Calculated properties

With r2SCAN+rVV10, we obtain for amorphous Ta50Zr33Hf17 oxide (remark: a learned potential made the glass) a density (d) of 7.418 g cm⁻³, a Young's modulus of elasticity of 107 GPa, a mean coordination of the cations of 6.08, an average bond length of 2.053 Å and a per-atom formation energy of -3.33 eV/atom.
With r²SCAN, we obtain for non-crystalline 65.3GeO2–31.1ZrO2–3.6Bi2O3 (mol%) (remark: a learned potential made the glass) a low-frequency dielectric constant of 11.9.
With r2SCAN with HSE06's shift, we obtain for amorphous Sn29In28Zn25Ga18 oxide (remark: a learned potential made the glass) an index of refraction at 633 nm of 2.057.
With r2SCAN with HSE06's shift, we obtain for non-crystalline 69.3HfO2–30.7Ta2O5 (mol%) (remark: a learned potential made the glass) a calculated optical gap E_opt from Tauc extrapolation of 4.77 eV and an index of refraction at 633 nm of 2.131.
Calculations on non-crystalline 71ZnO-29SnO2 (mol%) with r²SCAN (remark: a learned potential made the glass) yield a low-frequency dielectric constant of 14.4.
With r²SCAN, we obtain for non-crystalline 34.2Al2O3–65.8MgO (mol%) (remark: a learned potential made the glass) a low-frequency dielectric constant of 9.17.
With r2SCAN with HSE06's shift, we obtain for non-crystalline As35Se65 (remark: a learned potential made the glass) an index of refraction at 1550 nm of 2.835.
Calculations on non-crystalline 69ZrO2–26SiO2–5HfO2 (mol%) with r2SCAN+rVV10 (remark: a learned potential made the glass) yield a density (d) of 4.811 g cm⁻³, a Young's modulus of elasticity of 116 GPa, a mean coordination of the cations of 5.82, an average bond length of 2.047 Å and a per-atom formation energy of -3.45 eV/atom.
Calculations on amorphous Zr72Si28 oxynitride with 32% N with r2SCAN with HSE06's shift (remark: a learned potential made the glass) yield a calculated optical gap E_opt from Tauc extrapolation of 3.63 eV and an index of refraction at 633 nm of 2.240.
Calculations on amorphous In62Zn38 oxide with r2SCAN+rVV10 (remark: a learned potential made the glass) yield a density (d) of 6.444 g cm⁻³, a Young's modulus of elasticity of 104 GPa, a mean coordination of the cations of 5.05, an average bond length of 2.106 Å and a per-atom formation energy of -1.69 eV/atom.
Calculations on non-crystalline 44.4In2O3–16.9Ga2O3–22.6SnO2–16.1WO3 (mol%) with r²SCAN (remark: a learned potential made the glass) yield a low-frequency dielectric constant of 17.2.
With r2SCAN+rVV10, we obtain for amorphous Si71P18Li11 oxide (remark: a learned potential made the glass) a density (d) of 2.248 g cm⁻³, a Young's modulus of elasticity of 58.8 GPa, a mean coordination of the cations of 3.96, an average bond length of 1.638 Å and a per-atom formation energy of -2.80 eV/atom.
With r2SCAN with HSE06's shift, we obtain for amorphous As23Ge14S40Te23 (remark: a learned potential made the glass) an index of refraction at 1550 nm of 2.807.
With r2SCAN with HSE06's shift, we obtain for non-crystalline 37Y2O3–46.6HfO2–16.4TiO2 (mol%) (remark: a learned potential made the glass) a calculated optical gap E_opt from Tauc extrapolation of 4.51 eV and an index of refraction at 633 nm of 2.053.
Calculations on non-crystalline As32Ge24Te44 with r2SCAN+rVV10 (remark: a learned potential made the glass) yield a density (d) of 5.246 g cm⁻³, a Young's modulus of elasticity of 24.4 GPa, a mean coordination number (MCN) of 2.81, an average bond length of 2.598 Å and a per-atom formation energy of 0.0772 eV/atom.
Calculations on amorphous Si91Al9 oxynitride with 77% N with r2SCAN with HSE06's shift (remark: a learned potential made the glass) yield a calculated optical gap E_opt from Tauc extrapolation of 4.62 eV and an index of refraction at 633 nm of 1.948.